Task: estimate the optB86b-vdW result for the In2S3/In2S3 bilayer with α-In2Se3-type layers, sixfold sides facing each other and stacking sequence AbBcA BaCcB (at +4% biaxial strain, sites lettered from the bottom, anions in capitals) (remark: not checked against measurements).
Answer: VB edge position relative to E_vac on the upper side -5.537 eV and CBM energy referenced to the top-surface vacuum level -5.077 eV

Q: What does rev-vdW-DF2 with spin-orbit coupling give for a bilayer of SnSSe (S-Sn-Se from the bottom) in AbC BaC stacking (sites lettered from the bottom, anions in capitals) (remark: not checked against measurements)?
A: The VBM at Γ relative to the vacuum level above is -5.871 eV, the VBM weight on layer 1 from the bottom is 97 %, the VBM weight on layer 2 from the bottom is 3 %, the CBM at M vs. vacuum (top surface) is -5.305 eV, the CBM weight on layer 1 from the bottom is 32 % and the CBM weight on layer 2 from the bottom is 68 %.

Q: What does LDA give for a bilayer of WSSe (Se-W-S from the bottom) on WSSe (S-W-Se from the bottom) in AbA BcB stacking (at +2% biaxial strain, sites lettered from the bottom, anions in capitals) (remark: not checked against measurements)?
A: The VB edge position relative to E_vac on the upper side is -5.758 eV and the CBM energy referenced to the top-surface vacuum level is -4.561 eV.

Task: estimate the rev-vdW-DF2 with spin-orbit coupling result for parallel bilayer GaSe with AbbA BccB stacking (under a vertical pressure of 4 GPa, sites lettered from the bottom, anions in capitals) (remark: not checked against measurements).
Answer: VBM relative to the vacuum level above (at 0.18 of the way from Γ to K) -5.431 eV, VBM weight on layer 1 from the bottom 48 %, VBM weight on layer 2 from the bottom 52 %, conduction band edge at Γ with respect to the vacuum level above the slab -4.320 eV, CBM weight on layer 1 from the bottom 48 % and CBM weight on layer 2 from the bottom 52 %

Q: What does rev-vdW-DF2 with spin-orbit coupling give for a bilayer of α-In2Se3-type Al2Se3 (fourfold side down) on α-In2Se3-type Al2Se3 (fourfold side up) in AcBbA CbBaC stacking (sites lettered from the bottom, anions in capitals) (remark: not checked against measurements)?
A: The VBM at Γ relative to the vacuum level above is -6.570 eV, the VBM weight on layer 1 from the bottom is 50 %, the VBM weight on layer 2 from the bottom is 50 %, the conduction band minimum (CBM) relative to the top-side vacuum level, at 0.96 of the way from Γ to M is -5.073 eV, the CBM weight on layer 1 from the bottom is 50 % and the CBM weight on layer 2 from the bottom is 50 %.

Q: What does rev-vdW-DF2 with spin-orbit coupling give for a 4-layer stack of GaS in AbbA BccB CbbC BccB stacking (sites lettered from the bottom, anions in capitals) (remark: not checked against measurements)?
A: The VBM relative to the vacuum level above (at 0.10 of the way from Γ to K) is -5.934 eV, the VBM weight on layer 1 from the bottom is 14 %, the VBM weight on layer 2 from the bottom is 37 %, the VBM weight on layer 3 from the bottom is 36 %, the VBM weight on layer 4 from the bottom is 13 % and the conduction band edge at Γ with respect to the vacuum level above the slab is -4.175 eV.

Task: estimate the rev-vdW-DF2 result for parallel (P) GaSe-type InS on ZrSe2, stacked AbC BccB from bottom to top (sites lettered from the bottom, anions in capitals, strained to a common lattice) (remark: not checked against measurements).
Answer: VB edge position relative to E_vac on the upper side -5.928 eV and CBM energy referenced to the top-surface vacuum level -5.354 eV

Task: estimate the LDA result for a GaSe-type Ga2SSe homobilayer with S-terminated inner faces and Se-terminated outer faces in AbbA CbbC stacking, Ga pairs in the middle of each layer (sites lettered from the bottom, anions in capitals) (remark: not checked against measurements).
Answer: VB edge position relative to E_vac on the upper side -5.699 eV and CBM energy referenced to the top-surface vacuum level -4.003 eV

Q: What does HSE06 on r2SCAN+rVV10 geometries give for a bilayer of GaSe-type GaInSe2 (Se-Ga-In-Se from the bottom) in AbbA CbbC stacking (sites lettered from the bottom, anions in capitals) (remark: not checked against measurements)?
A: The VBM relative to the vacuum level above (at 0.18 of the way from Γ to K) is -6.309 eV, the VBM weight on layer 1 from the bottom is 34 %, the VBM weight on layer 2 from the bottom is 66 %, the conduction band edge at Γ with respect to the vacuum level above the slab is -4.465 eV, the CBM weight on layer 1 from the bottom is 71 % and the CBM weight on layer 2 from the bottom is 29 %.

Q: What does r2SCAN+rVV10 give for the SnS2/In2Te3 heterobilayer with polar α-In2Se3-type In2Te3 (2×2 on √3×√3 cells, rotated by 30°, the polar layer strained to fit, the polar layer's dipole away from SnS2, which lies on its sixfold side) (remark: not checked against measurements)?
A: The valence band maximum relative to the vacuum above (at 0.40 of the way from Γ to K in the supercell's folded zone) is -5.618 eV, the VBM weight on layer 1 from the bottom is 100 %, the VBM weight on layer 2 from the bottom is 0.00 %, the conduction-band minimum (CBM) at Γ in the folded zone, measured from the upper vacuum level is -5.212 eV, the CBM weight on layer 1 from the bottom is 1 % and the CBM weight on layer 2 from the bottom is 99 %.

Q: What does rev-vdW-DF2 with spin-orbit coupling give for ZrSSe stacked AbC AcB on a ZrS2 layer, its S side down and Se side up (S-Zr-Se) (sites lettered from the bottom, anions in capitals, strained to a common lattice) (remark: not checked against measurements)?
A: The VBM at Γ relative to the vacuum level above is -5.829 eV, the VBM weight on layer 1 from the bottom is 0.00 %, the VBM weight on layer 2 from the bottom is 100 %, the CBM at M vs. vacuum (top surface) is -5.440 eV, the CBM weight on layer 1 from the bottom is 87 % and the CBM weight on layer 2 from the bottom is 13 %.

Q: What does r²SCAN give for a CuGaP2Se6 monolayer with the CuInP2S6 prototype structure (relaxed from a polar start, dipole pointing up) (remark: not checked against measurements; another form is lower than the polar one)?
A: The VB edge position relative to E_vac on the upper side is -5.607 eV and the CBM energy referenced to the top-surface vacuum level is -4.390 eV.